First-principles data

Calculations on amorphous Ti54W36N10 (melt-quenched) with GGA-PBEsol (remark: a learned potential made the glass) yield a typical distance from N to the nearest N of 3.05 Å, a typical distance from N to the nearest W of 2.30 Å, a typical distance from N to the nearest Ti of 2.01 Å, a typical distance from W to the nearest W of 2.59 Å, a typical distance from W to the nearest Ti of 2.62 Å and a typical distance from Ti to the nearest Ti of 2.70 Å.